1. the reaction H2* + F* → HF* + H* on Si-terminated ZrSi2(021) (axes c < a < b): rev-vdW-DF2 H–H separation in the transition state of the bond undergoing scission 0.86 Å, H-F separation at the saddle point for the nascent bond 1.42 Å, transition-state imaginary-mode wavenumber with immobile slab atoms, sign dropped 371 1/cm, net Bader charge of the adsorbate at the transition state -0.74 e, ΔE_ZPE‡ for the forward reaction -0.04 eV
2. CHNC(ads) on CoSi2(110) with Co/Si termination: r²SCAN+rVV10//rev-vdW-DF2 (remark: the same calculation in rev-vdW-DF2 missed its lab check) ΔEf (vs. CH4(g), NH3(g), H2(g)) 3.79 eV
3. Ta2C (P-3m1), Sc migration by the vacancy mechanism, on Ta's site, paired with a vacancy of Ta: r²SCAN μ(Sc) in the lowest-energy state 0.2 μB, relaxation volume Ω_rel of the lowest-energy state 0.3 Å³, shortest Sc-C distance in the lowest-energy state 2.26 Å
4. monoclinic HfO2 (P21/c), Sn on Hf's site next to Sn on Hf's site, charge +1, spin 1/2, about C1 symmetry, nucleus: Hf with 7 O at 2.03 to 2.21 Å, 2.18 Å from the atom with the most spin: DD-PBE0 on HSE06 geometries atomic spin population (Voronoi partitioning) -0.012 electrons
5. N atom adsorbed on bare GaSb(110), surface coverage 0.63 /nm²: RPBE-D3//r²SCAN+rVV10 (remark: the same calculation in r2SCAN+rVV10 missed its lab check; a bond of the surface opens) energy of adsorption, negative when adsorption is favorable -3.39 eV, energy of adsorption from half an isolated N2 molecule 1.67 eV
6. the reaction CF2C(O)O* → CF2* + CO2* on Rh(100): r²SCAN+rVV10//rev-vdW-DF2 (remark: the same calculation in rev-vdW-DF2 missed its lab check) reaction barrier measured from the adsorbed reactant 0.91 eV
7. C vacancy near the interface of nitrided SiO2 on the polar faces of 4H-SiC, 3.2 Å into the 4H-SiC from interface 2, the C face, (000-1), of 4H-SiC against nitrided SiO2, at a site bonded to 4 Si, Fermi level at the VBM of 4H-SiC, against graphite: HSE06 (remark: one site in one model; not converged with the cell's size; not checked against measurements) formation energy (q = +2) 1.00 eV
8. model 2 of the a-HfO2/a-SiO2 interface with a nearby oxygen vacancy, 1.2 Å into the amorphous SiO2 from interface 1, total charge 0, reaction: Si-Si + H2O → Si-OH + H-Si: HISS (remark: one path at one site in one model; not checked against measurements) ΔEIS vs. neutral site + H2O(g) -0.20 eV, transition-state energy relative to the isolated neutral site and gas-phase H2O 2.04 eV, final-state energy relative to the isolated neutral site and gas-phase H2O -0.49 eV
9. 4H-SiC (P63mc), B on Si's site next to Cl on C's site, in its lowest form at each charge: DD-r²SCAN (remark: not checked against measurements) minimum principal component of the elastic dipole tensor, charge state +1, Fermi level at the valence band maximum (positive for expansion) 0.1 eV, middle of the three eigenvalues of the elastic dipole P, charge state q = +1, Fermi level pinned at the VBM, P > 0 for expansion 6.5 eV, P1 in the +1 charge state for EF = Ev (elastic dipole principal values ordered P1 ≥ P2 ≥ P3, positive for dilatation of the crystal) 12.9 eV
10. amorphous indium gallium zinc oxide with an atomic ratio of In:Ga:Zn = 1:1:2, O atom (bonded to 4 Zn at 1.90 to 2.02 Å), quenched sample no. 8, free of defects: LAK on r²SCAN geometries (remark: such values missed their lab check; a learned potential made the glass) C_Q (e²qQ/h) of ¹⁷O 3.07 MHz
11. TiSi2 (Cmcm), interstitial W: r²SCAN (remark: not checked against measurements) E_sol(W) vs. bulk W 4.35 eV
12. ZnTe (F-43m), Cl on Te's site, net spin 1 μB at charge 0 and 0 μB at charge -1: r²SCAN (remark: one charge is never the lowest (negative U); from an extrapolated curve; such values missed their lab check) Franck–Condon relaxation energy in charge state -1 after a vertical transition from charge state 0 1.56 eV
13. rutile MgF2 (P42/mnm), interstitial W: r²SCAN (remark: the spin is unsure; a lower state may be missing) number of singly occupied orbitals in the -2 charge state 4, W local moment for q = +5 (PAW sphere) 0.87 μB, W local moment for q = +4 (PAW sphere) 1.76 μB, W local moment for q = +3 (PAW sphere) 2.65 μB, W local moment for q = +2 (PAW sphere) 1.76 μB, W local moment for q = +1 (PAW sphere) 0.88 μB
14. F diffusion along the Σ11 (113)[1-10] symmetric tilt grain boundary in fcc Ir: r²SCAN (remark: this method missed its lab check) energy change on segregation from the lowest-energy site in bulk Ir (negative if energetically favourable) -1.23 eV
15. monoclinic ZrO2, S_O center, charge -1, spin 1/2, on the O site with 3 Zr at a mean 2.09 Å, about C1 symmetry, nucleus: Zr with 7 O at 2.07 to 2.28 Å, 3.17 Å from the atom with the most spin: r²SCAN on HSE06 geometries (remark: hardly checked against measurements for such a metal; much of the isotropic part may be the PAW potential's error; the isotropic part is numerically unsure by about 3 MHz; the orbital term is left out, and may be large; the isotropic part lacks core polarization; in a test radical the isotropic part was over 25% off the all-electron value) isotropic ⁹¹Zr HFCC 28.6 MHz
16. O vacancy with added Cl near the HfSiO4/Si(001) interface, 0.4 Å into amorphous HfSiO4 from interface 1, the upper Si(001) face against HfSiO4: HISS (remark: one site in one model; shallow levels aren't counted) charge state stable for all Fermi levels in the Si band gap 1 e